Simulation summary

Formula, Symmetry, Case, Method, Remark, Result
HfO2, Pca21, "Si on Hf's site next to Ta on Hf's site, charge -2, spin 1/2, about C1 symmetry, nucleus: Hf with 7 O at 2.03 to 2.25 Å, 3.48 Å from the atom with the most spin", DFT-HSE06, hardly checked against measurements for such a metal; the electron may be partly the host's own; the isotropic part lacks core polarization, principal component of A(¹⁷⁷Hf) with the smallest absolute value 10.8 MHz; principal component of A(¹⁷⁷Hf) with the second-largest magnitude 11.4 MHz; largest-magnitude principal value of the ¹⁷⁷Hf hyperfine tensor 12.2 MHz
bare Ir(111), -, "ordered monolayer of the thiol C11H24S (R-SH → RS* + ½ H2, R = undecyl), 3.93 molecules per nm², 1 per cell", rev-vdW-DF2, not checked against measurements, surface work function prior to functionalisation 5.78 eV
alpha-quartz SiO2, -, "Ir in an interstitial position (Ir_i), charge 0, spin 1/2, about C1 symmetry, nucleus: Ir with 2 O at 1.97 to 2.11 Å and 1 Si at 2.25 Å, part of the defect and with the most spin", r²SCAN on HSE06 geometries, "transition-metal guests' couplings missed their lab check; the orbital term is left out, and may be large; the isotropic part lacks core polarization; in a test radical the isotropic part was over 25% off the all-electron value", anisotropic ¹⁹³Ir hyperfine constant b (A∥ = a + 2b) -11.4 MHz
unsupported 5-cation-layer Hf0.5Zr0.5O2 (001) slab cleaved from the tetragonal P42/nmc phase, -, "indexing cell: 3.6 × 3.6 × 5.2 Å, cation order: alternating Hf/Zr planes, adsorbates: none", r²SCAN+rVV10, not checked against measurements; it may have no barrier to the lower form; only metastable, surface energy γ (mean of both faces) 1.7 J m-2; energy difference E − Em (m: bulk monoclinic P21/c phase) 636.4 meV per cation; ΔE above the lowest-energy configuration found for the same film 21 meV per cation; absolute vacuum-level difference between the two surfaces 0.01 eV
rutile SnO2, -, "Fe in an interstitial position (Fe_i), defect charge +2, spin magnetic moment 4 μB", DFT-PBEsol, -, minimum principal value of the onsite force-constant tensor Φii of the iron atom 5.9 eV/Å²; Fe self-force constant in the principal direction of intermediate stiffness 10.0 eV/Å²; maximum principal value of the onsite force-constant tensor Φii of the iron atom 27.9 eV/Å²
Si(100)-(2×1) surface with every surface dimer terminated by one Cl per atom, -, "etch step (*Si)SiCl3 + *Si-Cl → *Si-*Si + SiCl4(g), where the two that stay were already bonded before the step (SiCl4 leaving, with a neighbour's Cl; once the site has reacted with 2 Cl2; Ge in place of one of the site's Si neighbours), lateral cell area of 1.18 nm²", rev-vdW-DF2//r²SCAN+rVV10, "r2SCAN+rVV10 missed its lab check on desorption; a ligand bridges two atoms, which the equation doesn't show; includes the strain of a crowded layer; other bonds change too", net reaction energy after product desorption -0.89 eV
AlN(0001) with 0.75 F per top-layer Al atom, -, "surface Al atom (bonded to 3 N, and to Cl of the adsorbate; 1.8 Å below the adsorbate-free surface's top heavy atom) beside intact adsorbed AlMe2Cl, coverage = 1.00/nm2", r²SCAN ΔSCF on r²SCAN+rVV10 geometries, "its lab check passed, but had no case like this; the slab has an unscreened polarization field; the slab's own field lowers the top's lines by roughly 0.55 eV against the substrate's; at best metastable, as a reacted form is lower; a bond of the surface opens", binding energy offset of the aluminum 2p3/2 photoemission peak from the substrate's own peak 0.34 eV; initial-state contribution to the substrate-referenced aluminum 2p3/2 binding-energy shift 0.23 eV
"Mo(110), with half a layer of O in threefold hollows (2×1)", -, "one impact of a neutral 25 eV Kr atom, incident along the normal, aimed at a point 0.1 Å from the highest Mo atom, on a line that passes 1.77 Å from O 1.1 Å above the top and 1.78 Å from O 1.1 Å above the top, slab at 0 K, depths below the host's highest atom, negative above it", r²SCAN molecular dynamics, "one trajectory, not a mean", slab KE at t = 1.3 fs 0.00 eV; slab KE at t = 9.8 fs 0.00 eV; slab KE at t = 18.4 fs 0.02 eV; slab KE at t = 27.3 fs 0.31 eV; slab KE at t = 37.4 fs 2.32 eV; slab KE at t = 40 fs 4.22 eV